Calculated properties

Crystal, System, Method, Density of states within about 0.2 eV of the Fermi level [states/eV per atom]
Sn2Ca4N, "(001)-cut slab, about 7 Å thick (on the ordered crystal's own axes), with Mg for the outermost Ca", r2SCAN, 0.302